Calculated properties

film of orthorhombic BaCu2Se2(100) on tetragonal barium titanate (110) by r2SCAN+rVV10 => separation work 1.48 J m-2, minimum interfacial distance 2.53 Å, interface dipole 0.334 eV
titanium carbide (100)/single-layer platinum disulfide by r2SCAN+rVV10 with HSE06 band edges (remark: this method failed a lab check: a barrier's change between two contacts, against spectra) => n-type barrier height 0.695 eV, p-type barrier height 1.96 eV
hexagonal palladium monotelluride (10-10)/orthorhombic zirconia(110) by r2SCAN+rVV10 with HSE06 band edges (remark: this method failed a lab check: a barrier's change between two metals on one substrate) => n-type barrier height 2.50 eV, p-type barrier height 3.00 eV
monolayer α-In2Se3 (tetrahedral In down) on Ag(111) by r2SCAN+rVV10 with HSE06 band edges (remark: this method failed a lab check: a barrier's change between two contacts, against spectra) => n-type barrier height 0.168 eV, p-type barrier height 1.37 eV
aluminum antimonide (110) covered by nickel disilicide by r2SCAN with HSE06 band edges (remark: this method failed a lab check: a barrier's change between two contacts on one III–V crystal; this method failed a lab check: a barrier's change between two nitrides or other such compounds on Si or Ge) => n-type barrier height 0.910 eV, p-type barrier height 0.661 eV
SnO on GaS by r2SCAN+rVV10 with HSE06 band edges (remark: this method failed a lab check: barrier for holes) => valence band offset of GaS with respect to SnO -0.725 eV
film of cubic V3Sb(111) on trigonal Hf2N2S(0001) by r2SCAN+rVV10 => minimum interfacial distance 1.83 Å, interface dipole -0.566 eV
a-SiO2/Ti3Hf interface by r2SCAN with HSE06 band edges (remark: a learned potential made the glass; doubtful) => p-type barrier height 5.54 eV
P42/mnm TiO2(100) on Pnma Ca2Si(100) by r2SCAN+rVV10 with HSE06 band edges => valence band offset of TiO2 with respect to Ca2Si -3.08 eV, conduction band offset of TiO2 with respect to Ca2Si -0.381 eV
cubic aluminum phosphide (110) on top of indium monoselenide (0001) [P-6m2], lattice match 2 by r2SCAN+rVV10 with HSE06 band edges => valence band offset of AlP with respect to InSe -0.605 eV, conduction band offset of AlP with respect to InSe 0.558 eV
film of tetragonal iridium oxide (100) on cubic cobalt aluminide (110), lattice match 2 by r2SCAN+rVV10 => separation work 3.56 J m-2, minimum interfacial distance 1.78 Å, Φ(IrO2) − Φ(CoAl) 1.29 eV
P63/mmc Hf(0001) on I4/mcm Mo2B(101) by r2SCAN+rVV10 => separation work 4.93 J m-2, minimum interfacial distance 2.39 Å, Φ(Hf) − Φ(Mo2B) 0.547 eV
interface between rhodium(111) and lanthanum gallate (120) by r2SCAN+rVV10 => interfacial separation 1.87 Å
hexagonal cadmium selenide (11-20) on top of tetragonal Ba4Sb2O(101) by r2SCAN+rVV10 with HSE06 band edges => valence band offset of CdSe with respect to Ba4Sb2O -1.55 eV, conduction band offset of CdSe with respect to Ba4Sb2O -1.05 eV
film of tetragonal CsAuCl3(001) on tetragonal CZTS(001) by r2SCAN+rVV10 => separation work 0.431 J m-2, minimum interfacial distance 2.31 Å
interface between chromium(110) and tetragonal zirconia-structured hafnium oxide (101) by r2SCAN+rVV10 => interfacial separation 1.20 Å
cubic zinc telluride (110) on top of monoclinic arsenic telluride (201) by r2SCAN+rVV10 with HSE06 band edges => valence band offset of ZnTe with respect to As2Te3 -0.0430 eV, conduction band offset of ZnTe with respect to As2Te3 1.33 eV
P213 RuSi(100) on R-3m LiCoO2(0001) by r2SCAN+rVV10 => separation work 0.904 J m-2, minimum interfacial distance 2.44 Å, interface dipole 2.37 eV
PtO2 on In2Se3-oct by r2SCAN+rVV10 with HSE06 band edges (remark: this method failed a lab check: barrier for holes) => valence band offset of In2Se3-oct with respect to PtO2 1.20 eV
film of tetragonal barium titanate (110) on rhombohedral Ga7Te10(01-12) by r2SCAN+rVV10 => separation work 0.811 J m-2, minimum interfacial distance 1.86 Å, interface dipole -1.36 eV
cubic copper(111)/hexagonal cadmium sulfide (11-20) by r2SCAN+rVV10 with HSE06 band edges (remark: this method failed a lab check: a barrier's change between two metals on one substrate) => n-type barrier height 0.134 eV, p-type barrier height 2.06 eV; vs expt.: Cu on CdS: Schottky barrier for electrons 0.5 eV (300 K)
F-43m LiAlGe(110) on F-43m AlSb(110) by r2SCAN+rVV10 with HSE06 band edges => valence band offset of LiAlGe with respect to AlSb 0.570 eV, conduction band offset of LiAlGe with respect to AlSb -0.660 eV
film of hexagonal potassium phosphide (10-10) on tetragonal tin dioxide (101), lattice match 2 by r2SCAN+rVV10 => separation work 1.16 J m-2, minimum interfacial distance 2.52 Å, interface dipole -3.43 eV
MnNi2 (I41/amd, No. 141) by r2SCAN => average volume per atom 11.5 Å3/atom